DFT results

compound, symmetry, case, method, result
orthorhombic CaPdZn intermetallic, "Pnma, #62", -, r²SCAN, "phonon-limited resistivity at 300 K along the best direction in r2SCAN, with any correction for spin-orbit coupling 8.42 μΩ cm"
LaCu2Al4Si, Pmm2, -, r²SCAN, "phonon-limited resistivity at 300 K along the best direction in r2SCAN, with any correction for spin-orbit coupling 9.67 μΩ cm"
orthorhombic strontium copper silicide (Sr2CuSi3), "Fmmm, #69", -, r²SCAN, "phonon-limited resistivity at 300 K along the best direction in r2SCAN, with any correction for spin-orbit coupling 32.07 μΩ cm"
orthorhombic calcium silver silicide (CaAgSi2), "Cmcm, #63", -, r²SCAN, "phonon-limited resistivity at 300 K along the best direction in r2SCAN, with any correction for spin-orbit coupling 12.85 μΩ cm"
tetragonal scandium aluminum silicide (Sc2AlSi2), "P4/mbm, #127", -, r²SCAN, "phonon-limited resistivity at 300 K along the best direction in r2SCAN, with any correction for spin-orbit coupling 23.84 μΩ cm"
monoclinic scandium selenide (Sc6Se5), "C2/m, #12", -, r²SCAN, "phonon-limited resistivity at 300 K along the best direction in r2SCAN, with any correction for spin-orbit coupling 108.43 μΩ cm"
YZr5N4, C2/m, -, r²SCAN, "phonon-limited resistivity at 300 K along the best direction in r2SCAN, with any correction for spin-orbit coupling 29.33 μΩ cm"
Sc4Ru3Ga, R-3m, -, r²SCAN, "phonon-limited resistivity at 300 K along the best direction in r2SCAN, with any correction for spin-orbit coupling 19.05 μΩ cm"
orthorhombic zirconium niobium carbide (ZrNb2C2), "Immm, #71", -, r²SCAN, "phonon-limited resistivity at 300 K along the best direction in r2SCAN, with any correction for spin-orbit coupling 12.03 μΩ cm"
tetragonal lanthanum rhodium silicide (LaRh2Si2), "I4/mmm, #139", -, r²SCAN, "phonon-limited resistivity at 300 K along the best direction in r2SCAN, with any correction for spin-orbit coupling 15.46 μΩ cm"
Zr2AlC MAX phase, "P63/mmc, #194", -, r²SCAN, "phonon-limited resistivity at 300 K along the best direction in r2SCAN, with any correction for spin-orbit coupling 17.35 μΩ cm"
hexagonal yttrium zirconium nickel phosphide (YZrNi2P2), "P63/mmc, #194", -, r²SCAN, "phonon-limited resistivity at 300 K along the best direction in r2SCAN, with any correction for spin-orbit coupling 28.82 μΩ cm"
tetragonal strontium silver silicide (SrAg6Si2), "P4/mmm, #123", -, r²SCAN, "phonon-limited resistivity at 300 K along the best direction in r2SCAN, with any correction for spin-orbit coupling 10.68 μΩ cm"
rhombohedral Ti2CN, "R-3m, #166", -, r²SCAN, "phonon-limited resistivity at 300 K along the best direction in r2SCAN, with any correction for spin-orbit coupling 12.73 μΩ cm"
rock-salt VC, Fm-3m, -, r²SCAN, "phonon-limited resistivity at 300 K along the best direction in r2SCAN, with any correction for spin-orbit coupling 34.71 μΩ cm"
CaNiBN, P4/nmm, -, r²SCAN, "phonon-limited resistivity at 300 K along the best direction in r2SCAN, with any correction for spin-orbit coupling 32.76 μΩ cm"
monoclinic zirconium molybdenum carbide (Zr2Mo2C3), "C2/m, #12", -, r²SCAN, "phonon-limited resistivity at 300 K along the best direction in r2SCAN, with any correction for spin-orbit coupling 25.97 μΩ cm"
monoclinic Sc6SiS5, "C2/m, #12", -, r²SCAN, "phonon-limited resistivity at 300 K along the best direction in r2SCAN, with any correction for spin-orbit coupling 21.77 μΩ cm"
AgCd7, P-6m2, spin-orbit: if heavy, r²SCAN, "phonon-limited resistivity at 300 K along the best direction in r2SCAN, with any correction for spin-orbit coupling 7.34 μΩ cm; ratio of the highest to the lowest resistivity by direction in r2SCAN, with any correction for spin-orbit coupling 1.34; phonon-limited resistivity at 77 K by Ziman's formula in r2SCAN, with any correction for spin-orbit coupling 1.83 μΩ cm; rise of the phonon-limited resistivity with temperature at 300 K in r2SCAN, with any correction for spin-orbit coupling 0.339 % per K; Drude lifetime of the electrons at 300 K in r2SCAN, with any correction for spin-orbit coupling 10.5 fs; plasma energy in r2SCAN, with any correction for spin-orbit coupling 7.64 eV"
rhombohedral Na6Ag7 intermetallic, "R-3m, #166", -, r²SCAN, "phonon-limited resistivity at 300 K along the best direction in r2SCAN, with any correction for spin-orbit coupling 6.19 μΩ cm"
cubic palladium phosphide (PdP3), "Im-3, #204", -, r²SCAN, "phonon-limited resistivity at 300 K along the best direction in r2SCAN, with any correction for spin-orbit coupling 92.11 μΩ cm"
V2ZnC, P63/mmc, -, r²SCAN, "phonon-limited resistivity at 300 K along the best direction in r2SCAN, with any correction for spin-orbit coupling 56.11 μΩ cm"
rhombohedral scandium titanium nitride (ScTiN2), "R-3m, #166", -, r²SCAN, "phonon-limited resistivity at 300 K along the best direction in r2SCAN, with any correction for spin-orbit coupling 14.39 μΩ cm"
monoclinic strontium gallium germanide (Sr3Ga4Ge4), "C2/m, #12", -, r²SCAN, "phonon-limited resistivity at 300 K along the best direction in r2SCAN, with any correction for spin-orbit coupling 35.77 μΩ cm"